Simulation summary

formula  space group  theory  remark  result
2H-CuInO2  P63/mmc  r2SCAN  -  computed max. energy gap near E_F 0.662 eV; computed gap between the highest occupied and lowest unoccupied levels 0.662 eV
ordered W0.5Mo0.5Te2  P-6m2  PBE  doubtful: it includes the strain energy of another functional's geometry  ΔH_f -0.1 eV atom⁻¹